Simulation summary

The (001) surface of TaPt3 (space group Pmmn) (slab: large) was studied in the study of adsorption in BEEF-vdW (on RPBE's structures), where its BEEF-vdW error estimate for E_ads(C) equals 0.25 eV, its BEEF-vdW error estimate for E_ads(O) equals 0.17 eV and its BEEF-vdW ensemble standard deviation of E_ads(C) − E_ads(O) equals 0.34 eV. Within the study of adsorption in BEEF-vdW (on RPBE's structures), monoclinic Nb2Ni3Pd3(001) surface (space group P2_1/m) (slab: large) is found to have a BEEF-vdW error estimate for E_ads(C) of 0.29 eV, a BEEF-vdW error estimate for E_ads(O) of 0.15 eV and a BEEF-vdW ensemble standard deviation of E_ads(C) − E_ads(O) of 0.37 eV. cubic AgCu4Th(311) surface (space group F-43m) was studied in the study of adsorption in BEEF-vdW (on RPBE's structures), where its BEEF-vdW error estimate for E_ads(C) equals 0.31 eV.